r²SCAN run on SrRuVO₆ [P3], 300 K finished: κ_lat (a axis) = 5.1 W m⁻¹ K⁻¹, lattice thermal conductivity κl in the b direction = 5.1 W m⁻¹ K⁻¹, lattice thermal conductivity κl in the c direction = 3.2 W m⁻¹ K⁻¹